When a Ga atom (bonded to 5 O; 3.52 Å from the defect) at an O vacancy holding two H (charge 0; as two H on metals; the missing O was bonded to 1 Ga and 2 Zn; nearest metals Zn at 1.7 Å, Ga at 2.2 Å, Zn at 2.6 Å, Zn at 3.3 Å and Ga at 3.7 Å) in a-InGaZnO4 (low density, 5.53 g/cc) is calculated with LAK on r2SCAN geometries (remark: such values missed their lab check; a learned potential made the glass; includes a lasting rearrangement of the glass), the C_Q(⁷¹Ga) is 16.1 MHz.
We ran DD-PBE0 on HSE06 geometries on B on Si's site next to N on O's site in α-quartz SiO2 (P3221) (charge -1, spin 1/2, about C1 symmetry, nucleus: O with 1 B at 1.47 Å and 1 Si at 1.58 Å, 2.43 Å from the atom with the most spin) and found that its isotropic part of the ¹⁷O hyperfine tensor is -4.62 MHz, its ¹⁷O dipolar hyperfine coupling T (A∥ = a_iso + 2T) is -3.58 MHz, its ¹⁷O NQCC is -6.10 MHz and its spin density integrated over the atom's Voronoi cell is 0.017 electrons.